Task: estimate the DFT-r2SCAN result for Be2SiCN4 (I212121).
Answer: formation energy -0.8 eV per atom

Task: estimate the DFT-PBEsol result for YZnAsO (P4/nmm).
Answer: formation energy -1.9 eV per atom

Q: What does SevenNet-l3i5 (machine-learned potential) give for ordered Zn0.5Hg0.5Se0.75Te0.25 (P3m1)?
A: The formation energy is -0.4 eV per atom.

Task: estimate the SevenNet-l3i5 (machine-learned potential) result for ordered RuGe0.2Si0.8 (P4/mmm).
Answer: formation energy -0.5 eV per atom

Q: What does vdW-DF2 give for TaTi2W3 (P4/mmm)?
A: The formation energy is 0.0 eV per atom.

Q: What does DFT-PBEsol give for Ca2ThTe2S2 (Cmmm)?
A: The formation energy is -1.7 eV per atom.

Task: estimate the r2SCAN-L result for Zn4Cu2Ga (I4/mmm) (remark: doubtful: it includes the strain energy of another functional's geometry).
Answer: formation energy 0.1 eV per atom

Task: estimate the DFT-PBEsol result for Fe3RuAl8 (Immm) (remark: doubtful: it relaxed to a cell whose proportions differ from the given one's by over 8%).
Answer: formation energy -0.4 eV per atom

Task: estimate the r2SCAN+rVV10 result for V2Cr3 (I4/mmm).
Answer: formation energy 0.1 eV per atom

Task: estimate the DFT-PBEsol result for CeCuOTe (P4/nmm).
Answer: formation energy -1.8 eV per atom

Q: What does DFT-HSE06 give for AlNbO4 (aluminum orthoniobate) (P2/c) (remark: doubtful: it includes the strain energy of another functional's geometry)?
A: The formation energy is -3.0 eV per atom.

Q: What does BLYP give for Sr2PdAl2Ga (P-6m2)?
A: The formation energy is -0.7 eV per atom.